* cubic CaIn intermetallic (Pm-3m, No. 221), -1% uniaxial strain along [111]: PW91 volume 29.0 A^3/atom
* Sr2CaGa3Sn3H3 (R3): DFT-r2SCAN volume 21.5 A^3/atom